DFT results

Mg<sub>6</sub>Rh<sub>2</sub>Pd (P-3m1, no. 164), point defect Sn<sub>Mg</sub> (next to 3 Mg, 1 Pd and 3 Rh), 1-in-24 replacement / HSE06 / DOS near E<sub>F</sub> (about ±0.4 eV) 0.278 states/eV per atom